First-principles data

O3 on an initially clean (100) surface of TaC, undissociated, 0.78 molecules/nm²; r²SCAN+rVV10 (remark: at best metastable, as a reacted form is lower in r2SCAN+rVV10); shortest bond from adsorbate O to surface Ta 1.96 Å; largest change in O-O bond length on adsorption 0.181 Å